[PET-MAD-S 1.6 (machine-learned potential)] ordered In₀.₂₅Ga₀.₇₅As₀.₅Sb₀.₅ (space group P3m1), (112̄0) surface, 10.7 Å film: surface energy = 0.40 J/m2